First-principles data

r²SCAN predicts that hexagonal Ga-Al compound Ga₄Al₃ (P6₃/m) has a number of 4s electrons per gallium atom in filled states of 1.2, a band center ε_4s − E_F of occupied Ga states of -5.62 eV, a number of 4p electrons per gallium atom in filled states of 1.9, a band center ε_4p − E_F of occupied Ga states of -4.07 eV, a number of 3p electrons per aluminum atom in filled states of 1.9 and a band center ε_3p − E_F of occupied Al states of -4.25 eV.